{"compound": "SnBaNa₂Br₆", "space_group": "R3", "method": "r2SCAN meta-GGA", "mass density [g cm⁻³]": 3.771, "⟨d_NN⟩ [Å]": 2.951, "lattice constant a [Å]": 7.690, "cell length c [Å]": 20.16, "mean Ba-site bond distance (CN = 6) [Å]": 3.239}
{"compound": "RuZr₂Ta₂", "space_group": "I4/mmm", "method": "DFT (PBEsol)", "mass density [g cm⁻³]": 11.61, "⟨d_NN⟩ [Å]": 2.823, "lattice constant a [Å]": 3.141, "cell length c [Å]": 18.71, "mean Zr-site bond distance (CN = 8) [Å]": 3.060}
{"compound": "LuLaSe₂F₂", "space_group": "Amm2", "method": "HSE06 hybrid DFT", "mass density [g cm⁻³]": 5.904, "⟨d_NN⟩ [Å]": 2.494, "mean nearest-neighbour (NN) distance of lutetium for a coordination number of 3 [Å]": 2.279, "mean nearest-neighbour (NN) distance of lanthanum for a coordination number of 3 [Å]": 2.452}
{"compound": "CdHfN2", "space_group": "R-3m", "method": "r2SCAN meta-GGA", "mass density [g cm⁻³]": 8.899, "⟨d_NN⟩ [Å]": 2.076, "lattice constant a [Å]": 3.330, "cell length c [Å]": 18.59, "mean Cd-site bond distance (CN = 2) [Å]": 2.036}
{"compound": "AlPt₇", "space_group": "Fm-3m", "method": "r2SCAN meta-GGA", "mass density [g cm⁻³]": 19.21, "⟨d_NN⟩ [Å]": 2.771, "lattice constant a [Å]": 7.838, "mean Pt-site bond distance (CN = 12) [Å]": 2.771}
{"compound": "ZnHgSTe", "space_group": "Pmm2", "method": "r2SCAN meta-GGA", "mass density [g cm⁻³]": 6.584, "⟨d_NN⟩ [Å]": 2.554, "lattice constant a [Å]": 4.210, "b lattice parameter [Å]": 4.254, "cell length c [Å]": 11.99, "mean Zn-site bond distance (CN = 4) [Å]": 2.463}
{"compound": "ZrTi5Ga2N2", "space_group": "Amm2", "method": "r2SCAN meta-GGA", "mass density [g cm⁻³]": 5.847, "⟨d_NN⟩ [Å]": 2.226, "lattice constant a [Å]": 8.486, "b lattice parameter [Å]": 3.134, "cell length c [Å]": 10.64, "mean Ti-site bond distance (CN = 2) [Å]": 2.088}
{"compound": "yttrium oxyfluoride", "space_group": "Pnma", "method": "DFT (PBEsol)", "mass density [g cm⁻³]": 5.106, "⟨d_NN⟩ [Å]": 2.260, "lattice constant a [Å]": 7.693, "b lattice parameter [Å]": 3.677, "cell length c [Å]": 5.698, "mean Y-site bond distance (CN = 7) [Å]": 2.285, "experiment": "YOF (rhombohedral, R-3m): density = 5.23 g/cm³ (powder, X-ray density, X-ray diffraction)"}
{"compound": "Ca₂AsF", "space_group": "Pmmn", "method": "r2SCAN meta-GGA", "mass density [g cm⁻³]": 3.245, "⟨d_NN⟩ [Å]": 2.655, "lattice constant a [Å]": 3.975, "b lattice parameter [Å]": 4.331, "cell length c [Å]": 10.35, "mean As-site bond distance (CN = 7) [Å]": 3.001}
{"compound": "Al₇CuLa₂", "space_group": "P4mm", "method": "r2SCAN meta-GGA", "mass density [g cm⁻³]": 4.325, "⟨d_NN⟩ [Å]": 2.675, "lattice constant a [Å]": 4.317, "cell length c [Å]": 10.93, "mean Cu-site bond distance (CN = 5) [Å]": 2.476}
{"compound": "HfNb2WO10", "space_group": "P4mm", "method": "HSE06 hybrid DFT", "mass density [g cm⁻³]": 5.823, "⟨d_NN⟩ [Å]": 1.835, "lattice constant a [Å]": 7.097, "cell length c [Å]": 4.009, "mean Nb-site bond distance (CN = 4) [Å]": 1.842}
{"compound": "V₃MnSe₈", "space_group": "P-3m1", "method": "r2SCAN+rVV10", "mass density [g cm⁻³]": 5.636, "⟨d_NN⟩ [Å]": 2.484, "lattice constant a [Å]": 6.920, "cell length c [Å]": 5.964, "mean nearest-neighbour (NN) distance of manganese for a coordination number of 6 [Å]": 2.473, "mean nearest-neighbour (NN) distance of vanadium for a coordination number of 6 [Å]": 2.499}